Compound & Symmetry & Theory & Total magnetic moment per atom [Bohr magnetons per atom] \\
\hline
Li$_{2}$Mg$_{3}$Si$_{2}$ & R$\bar{3}$m & DFT (r2SCAN) & 0.00 \\